When the reaction N-HfCl2(NH2)* + NH3 → N-HfCl(NH2)2* + HCl (co-reactant's ligand exchange; following N-H* + HfCl4 → N-HfCl3* + HCl and then N-HfCl3* + NH3 → N-HfCl2(NH2)* + HCl; the grafted Hf is bonded to one N and three NH2 of the surface) on β-Si3N4(0001) surface with 6.0 NH2/nm² and 6.0 NH/nm² (1.50 nm² cell) is calculated with transition-state theory on r2SCAN+rVV10 (remark: this method missed its lab check on barriers; the products lie above the transition state), the log10[k(300 °C)/s⁻¹], starting from an intermediate is 3.5 and the log10[k(400 °C)/s⁻¹], starting from an intermediate is 4.9.
We ran transition-state theory on r2SCAN+rVV10 on the reaction O-H* + Si(nPr)Cl3 → O-SiCl3* + C3H8 (first ligand exchange) on α-cristobalite SiO2(101) with 4.9 single silanols per nm² (1.63 nm² cell) (remark: this method missed its lab check on barriers) and found that its log10[k(300 °C)/s⁻¹], starting from the adsorbed state is -4.4 and its log10[k(400 °C)/s⁻¹], starting from the adsorbed state is -2.1.
We ran transition-state theory on HSE06-D3(BJ)//r2SCAN+rVV10 on the reaction Si-H* + Sn(NMe2)4 → Si-Sn(NMe2)3* + HNMe2 (ligand exchange on a hydrogen-ended surface) on H-saturated Si(100)-(2×1) dimer surface, one H per dimer atom (1.18 nm² cell) (remark: not checked against measurements) and found that its log10[k(100 °C)/s⁻¹], starting from the adsorbed state is 6.4, its log10[k(200 °C)/s⁻¹], starting from the adsorbed state is 7.8, its log10[k(300 °C)/s⁻¹], starting from the adsorbed state is 8.7 and its log10[k(400 °C)/s⁻¹], starting from the adsorbed state is 9.3.
When the reaction SiH2* → Si* + H2(g) (elimination from an adsorbed fragment; the group's H leaves with one of its own H atoms) bridging the two atoms of one dimer (Ge and Ge) on otherwise H-terminated 1 ML Ge on Si(001)-(2×1) (2.36 nm² cell) is calculated with transition-state theory on RPBE//r2SCAN+rVV10 (remark: not checked against measurements; a higher saddle may lie on the way), the log10 k (k in s⁻¹) at 400 °C is 0.6, the log10 k (k in s⁻¹) at 600 °C is 3.4, the log10 k (k in s⁻¹) at 800 °C is 5.2 and the log10 k (k in s⁻¹) at 1000 °C is 6.4.
We ran transition-state theory on HSE06-D3(BJ)//r2SCAN+rVV10 with a ωB97M-V cluster correction on the reaction Cl* + H* → HCl(g) (recombinative desorption) at the two atoms of one dimer (Ge-Cl and Ge-H) on otherwise H-covered germanium(001)-2×1, strained by −3.0% in-plane (2.41 nm² cell) (remark: r2SCAN+rVV10 missed its lab check on barriers; the products lie above the transition state) and found that its log10 k (k in s⁻¹) at 300 °C is -3.8, its log10 k (k in s⁻¹) at 400 °C is -1.3 and its log10 k (k in s⁻¹) at 500 °C is 0.6.
We ran transition-state theory on rev-vdW-DF2//r2SCAN+rVV10 on the etch step *IrO + *O → IrO2(g) (the Ir is an adatom, and takes O from the terrace) on Ir(111) with 8.8 O/nm² on the terrace (1.02 nm² cell) (remark: not checked against measurements; a higher saddle may lie on the way; the products lie above the transition state) and found that its log10 k for crossing the barrier at 25 °C (k in s⁻¹) is 9.2, its log10 k for crossing the barrier at 250 °C (k in s⁻¹) is 10.7 and its log10 k for crossing the barrier at 600 °C (k in s⁻¹) is 11.6.
We ran transition-state theory on r2SCAN+rVV10 on the etch step *AlBr + *Br → AlBr2(g) (the Al is an adatom, and takes Br from the terrace) on NiAl(110) at a terrace Br density of 1.1 per nm² (0.92 nm² cell) (remark: not checked against measurements; a higher saddle may lie on the way; the products lie above the transition state) and found that its log10 k for crossing the barrier at 25 °C (k in s⁻¹) is 9.4, its log10 k for crossing the barrier at 250 °C (k in s⁻¹) is 10.7 and its log10 k for crossing the barrier at 600 °C (k in s⁻¹) is 11.4.
We ran transition-state theory on HSE06-D3(BJ)//r2SCAN+rVV10 on the reaction SiH2Cl2(g) → SiHCl2* + H* (dissociative adsorption; SiHCl2 goes to the C atom and H to the Si atom) at the two atoms of one dimer (bare Si and bare C) on bare Si(001)-2×1 surface (2.36 nm² cell) (remark: r2SCAN+rVV10 missed its lab check on barriers) and found that its log10[k(800 °C)/s⁻¹], starting from the adsorbed state is 10.8 and its log10[k(1000 °C)/s⁻¹], starting from the adsorbed state is 11.0.
When the etch step *AlF2 + *O + HF(g) + HF(g) → *AlF2-F + *O-H + HF(g) (HF splitting its H-F bond over AlF2 and O, with a second HF as the proton's relay) on amorphous Al2O3 with an areal fluorine density of 7.2 atoms/nm² (at a site with one Al that starts bonded to F at 1.65, F at 1.72, O at 1.79 and O at 1.82 Å, 1.11 nm² cell) is calculated with transition-state theory on rev-vdW-DF2//r2SCAN+rVV10 (remark: not checked against measurements; a higher saddle may lie on the way; a lower path may exist; one patch of a glass that a learned potential made; one site of one small amorphous model; the barrier may be largely the molecule's release from another site; the products lie above the transition state; the surface is metastable, as it has a lower form), the log base 10 of the per-second reaction rate constant of the adsorbed species at 25 °C is -4.4, the log base 10 of the per-second reaction rate constant of the adsorbed species at 250 °C is 3.2 and the log base 10 of the per-second reaction rate constant of the adsorbed species at 600 °C is 7.3.
We ran transition-state theory on rev-vdW-DF2//r2SCAN+rVV10 on the ligand transfer F* + TiCl4 → Cl* + TiFCl3, which hands Cl to a top Ga atom (originally bonded to 3 F and 2 O) on F-terminated β-Ga2O3(010) (11.6 F/nm²) (1.37 nm² cell) (remark: r2SCAN+rVV10 missed its lab check on barriers; a higher saddle may lie on the way; a lower path may exist; the products lie above the transition state; the saddle may be that of another motion; the surface is metastable, as it has a lower form) and found that its log10 of the kinetic constant in s⁻¹ for the adsorbed molecule passing over the barrier at 150 °C is 6.8, its log10 of the kinetic constant in s⁻¹ for the adsorbed molecule passing over the barrier at 250 °C is 7.9 and its log10 of the kinetic constant in s⁻¹ for the adsorbed molecule passing over the barrier at 350 °C is 8.7.
When the reaction BH3 → BH2* + H* (dissociative adsorption) on adsorbate-free W(110) (1.13 nm² cell) is calculated with transition-state theory on RPBE//r2SCAN+rVV10 (remark: r2SCAN+rVV10 missed its lab check on barriers), the log10[k(100 °C)/s⁻¹], starting from the adsorbed state is 10.1, the log10[k(200 °C)/s⁻¹], starting from the adsorbed state is 10.9, the log10[k(300 °C)/s⁻¹], starting from the adsorbed state is 11.4 and the log10[k(400 °C)/s⁻¹], starting from the adsorbed state is 11.8.
When the reaction O-H* + Ti(OiPr)4 → O-Ti(OiPr)3* + iPrOH (first ligand exchange) on hydroxylated monoclinic HfO2(001), with 7.6 bridging OH per nm² (1.06 nm² cell) is calculated with transition-state theory on HSE06-D3(BJ)//r2SCAN+rVV10 (remark: r2SCAN+rVV10 missed its lab check on barriers; a lower path may exist; crowded by its periodic images), the log10[k(100 °C)/s⁻¹], starting from the adsorbed state is 7.9, the log10[k(200 °C)/s⁻¹], starting from the adsorbed state is 9.0, the log10[k(300 °C)/s⁻¹], starting from the adsorbed state is 9.7 and the log10[k(400 °C)/s⁻¹], starting from the adsorbed state is 10.1.